ωB97M-V/SMD//B3LYP-D4 run on third transition state in the aqueous cleavage of the Ti-N bond of Ti(OH)3-NH2 (a cluster model of the oxidised surface of a nitride of Ti) by H2O2 (keeping its O-O bond), 3 further explicit waters, etchant at 1 mol/L, a path on which the metal first binds the new group; at this point: H transfer finished: Wiberg bond index (WBI) for the Ti-N bond to the departing group = 0.34, IAO charge on the central Ti atom = 1.49 e, IAO charge on the leaving N = -0.77 e